DFT results

compound & symmetry & case & functional & ionization potential [eV] \\
\hline
LiNbO3-type zinc metastannate(11-20) & R3c & O termination above O and O, from the bulk band edges & hybrid DFT (HSE06) & 8.66 \\
ordered Hf$_{0.5}$Ti$_{0.5}$O$_{2}$(010) & P2/c & 2 O termination above Hf, from the bulk band edges & hybrid DFT (HSE06) & 9.09 \\
GaMo$_{4}$Se$_{8}$(100) & F-43m & 4 Se termination above 2 Mo, from the bulk band edges & DFT (r2SCAN) & 5.21 \\
BiAsO4 & P21/c & (011) surface, ending in O over O and BiAs, from the bulk band edges & hybrid DFT (HSE06) & 8.57 \\
BeZnSi$_{2}$P$_{4}$(110) & I-4 & BeSiP$_{2}$ termination above ZnSiP$_{2}$, from the bulk band edges & hybrid DFT (HSE06) & 6.07 \\
tetragonal lanthanum vanadate(110) & - & 2 O termination above LaV, from the bulk band edges & DFT (r2SCAN) & 7.68 \\
C$_{8}$H$_{6}$Br$_{2}$CdN$_{4}$(001) & Cmcm & Br termination above CdC$_{8}$N$_{4}$H$_{6}$, from the bulk band edges & hybrid DFT (HSE06) & 7.60 \\
lanthanum disulfide(010) & Pnma & S termination above La, from the bulk band edges & DFT (r2SCAN) & 5.64 \\
scheelite-type yttrium orthovanadate(112) & I4$_{1}$/a & O termination above O, from the bulk band edges & hybrid DFT (HSE06) & 8.35 \\
Ba8Sb4H2O & I4/mmm & (101) surface, ending in BaO over Ba, from the bulk band edges & hybrid DFT (HSE06) & 2.46 \\
SrCu$_{2}$GeS$_{4}$(10-10) & P3$_{2}$21 & S termination above S and Sr, from the bulk band edges & DFT (r2SCAN) & 4.94 \\
Mn(OH)Cl(001) & Pnma & H termination above Cl, from the bulk band edges & r2SCAN+U+rVV10 & 5.63 \\
Ba$_{4}$Ru$_{3}$O$_{10}$(021) & Cmce & Ba termination above BaO, from the bulk band edges & DFT (r2SCAN) & 2.60 \\
Cs2H2SiP4O14 & P-1 & (10-1) surface, ending in H (out of HP) over O, Cs, O, P (out of HP) and O, from the bulk band edges & hybrid DFT (HSE06) & 7.41 \\
Sr$_{3}$Si$_{4}$P$_{6}$(10-1) & P2$_{1}$/m & SrSi termination above 2 P, from the bulk band edges & hybrid DFT (HSE06) & 3.25 \\
ZnBeTe$_{2}$(101) & I-42d & a half-occupied layer of Te termination above Zn, from the bulk band edges & hybrid DFT (HSE06) & 6.11 \\